Simulation summary

1. the reaction Ti(N(CH3)2)2(NH3)Cl2* → Ti(N(CH3)2)2(NH3)Cl* + Cl* on N/Ti-terminated TiN(100): harmonic transition-state theory on r²SCAN+rVV10//rev-vdW-DF2 (remark: the same calculation in rev-vdW-DF2 missed its lab check on barriers; a lower minimum than the products' lies just after the saddle) log10 of the backward rate constant in s⁻¹ (300 °C, per site at unit coverages) 10.2
2. boron nitride in F-43m, point defect Ni_{B}, charge +1, spin 1, about Cs symmetry, nucleus: Ni with 4 N at 1.77 Å, part of the defect and with the most spin: DD-PBE0 on HSE06 geometries net spin on the atom (in its Voronoi cell) 1.317 electrons